DFT results

Within r²SCAN, monoclinic Ta6S is found to have a free-carrier plasma frequency of 1.48 eV, a root-mean-square Fermi velocity of 1.60 ×10⁵ m/s, a product of resistivity and mean free path of 38.8 ×10⁻¹⁶ Ω m², a minimum unscreened plasma frequency of 1.35 eV, a maximum plasma energy ħω_p of 1.59 eV and an electrical resistivity times electron mean free path (ρ·λ) for transport along the best axis of 35.6 ×10⁻¹⁶ Ω m².
Zr3C2P in P63/mmc was studied in r²SCAN, where its free-carrier plasma frequency equals 3.99 eV, its root-mean-square Fermi velocity equals 6.05 ×10⁵ m/s, its product of resistivity and mean free path equals 18.8 ×10⁻¹⁶ Ω m², its minimum unscreened plasma frequency equals 1.78 eV, its maximum plasma energy ħω_p equals 4.72 eV and its electrical resistivity times electron mean free path (ρ·λ) for transport along the best axis equals 13.4 ×10⁻¹⁶ Ω m².
ordered Mg0.2Zn0.8Cu3 in P4/mmm, #123 was studied in r²SCAN, where its free-carrier plasma frequency equals 8.17 eV, its root-mean-square Fermi velocity equals 10.4 ×10⁵ m/s, its product of resistivity and mean free path equals 7.88 ×10⁻¹⁶ Ω m², its minimum unscreened plasma frequency equals 8.06 eV, its maximum plasma energy ħω_p equals 8.23 eV and its electrical resistivity times electron mean free path (ρ·λ) for transport along the best axis equals 7.76 ×10⁻¹⁶ Ω m².
Within r2SCAN+U, Sr3CuFe2O9 in P-3m1, #164 is found to have a free-carrier plasma frequency of 3.47 eV, a root-mean-square Fermi velocity of 4.00 ×10⁵ m/s, a product of resistivity and mean free path of 19.7 ×10⁻¹⁶ Ω m², a minimum unscreened plasma frequency of 3.46 eV, a maximum plasma energy ħω_p of 3.48 eV and an electrical resistivity times electron mean free path (ρ·λ) for transport along the best axis of 19.6 ×10⁻¹⁶ Ω m².
InSn5 in P-1, #2 was studied in r²SCAN, where its free-carrier plasma frequency equals 8.69 eV, its root-mean-square Fermi velocity equals 13.2 ×10⁵ m/s, its product of resistivity and mean free path equals 8.96 ×10⁻¹⁶ Ω m², its minimum unscreened plasma frequency equals 7.86 eV, its maximum plasma energy ħω_p equals 9.11 eV and its electrical resistivity times electron mean free path (ρ·λ) for transport along the best axis equals 8.29 ×10⁻¹⁶ Ω m².
Ba2CoCuN in P4/mmm, #123 was studied in r²SCAN, where its free-carrier plasma frequency equals 3.15 eV, its root-mean-square Fermi velocity equals 4.42 ×10⁵ m/s, its product of resistivity and mean free path equals 23.9 ×10⁻¹⁶ Ω m², its minimum unscreened plasma frequency equals 2.85 eV, its maximum plasma energy ħω_p equals 3.30 eV and its electrical resistivity times electron mean free path (ρ·λ) for transport along the best axis equals 21.9 ×10⁻¹⁶ Ω m².
Within r²SCAN, Zn5Ga8Al in I-4, #82 is found to have a free-carrier plasma frequency of 5.14 eV, a root-mean-square Fermi velocity of 8.02 ×10⁵ m/s, a product of resistivity and mean free path of 16.1 ×10⁻¹⁶ Ω m², a minimum unscreened plasma frequency of 4.99 eV, a maximum plasma energy ħω_p of 5.43 eV and an electrical resistivity times electron mean free path (ρ·λ) for transport along the best axis of 15.0 ×10⁻¹⁶ Ω m².
Nb2AlC MAX phase in P63/mmc, #194 was studied in r²SCAN, where its free-carrier plasma frequency equals 4.76 eV, its root-mean-square Fermi velocity equals 5.70 ×10⁵ m/s, its product of resistivity and mean free path equals 13.4 ×10⁻¹⁶ Ω m², its minimum unscreened plasma frequency equals 2.43 eV, its maximum plasma energy ħω_p equals 5.57 eV and its electrical resistivity times electron mean free path (ρ·λ) for transport along the best axis equals 10.0 ×10⁻¹⁶ Ω m².